Computed values

Cu (space group Fm-3m), pair of substitutional Al and Si atoms on the Cu sublattice, separated by 2.70 Å, their lattice sites by 2.53 Å, 4 host atoms adjacent to both, 108-site supercell | r2SCAN | closest Si-Cu contact 2.45 Å | offset Δr(Si) from the lattice site 0.09 Å